{"formula": "orthorhombic CsPt3Tl intermetallic", "sg": "Pmmn, #59", "xc": "DFT (r2SCAN)", "total magnetic moment per atom [μB/atom]": 0.00}
{"formula": "hexagonal tripotassium bismuthide", "sg": "P63/mmc, #194", "xc": "r2SCAN+rVV10", "total magnetic moment per atom [μB/atom]": 0.00}
{"formula": "rhombohedral indium selenide iodide", "sg": "R3m, #160", "xc": "hybrid DFT (HSE06)", "calculated VBM–CBM gap [eV]": 1.07}
{"formula": "rhombohedral Ho5O5Br3Cl2", "sg": "R-3m, #166", "xc": "r2SCAN+rVV10", "shear modulus μ [GPa]": 22, "E-modulus [GPa]": 57}
{"formula": "orthorhombic CsTaB2O6", "sg": "Amm2, #38", "xc": "DFT (r2SCAN)", "total magnetic moment per atom [μB/atom]": 0.00}
{"formula": "GdOs3B", "sg": "P63/mmc", "xc": "DFT (r2SCAN)", "shear modulus μ [GPa]": 63, "E-modulus [GPa]": 174}
{"formula": "Si2O3(OH)2·2H2O", "sg": "Cc", "xc": "r2SCAN+rVV10", "average volume per atom [A^3/atom]": 12.0}
{"formula": "monoclinic CuFeO(AsO4)", "sg": "C2/c, #15", "xc": "r2SCANh", "average volume per atom [A^3/atom]": 11.4}
{"formula": "tetragonal thallium copper nickel chloride (Tl2CuNiCl6)", "sg": "I4/m, #87", "xc": "r2SCAN+U", "average volume per atom [A^3/atom]": 23.5}
{"formula": "orthorhombic potassium iron hydride (K2FeH7)", "sg": "Imm2, #44", "xc": "DFT (r2SCAN)", "formation energy [eV/atom]": -0.13}
{"formula": "rhombohedral silver yttrium cadmium telluride (AgYCdTe3)", "sg": "R3m, #160", "xc": "r2SCAN+rVV10", "average volume per atom [A^3/atom]": 32.4}
{"formula": "MgVO(PO4)", "sg": "C2/c", "xc": "DFT (PBE)", "total magnetic moment per atom [μB/atom]": 0.25}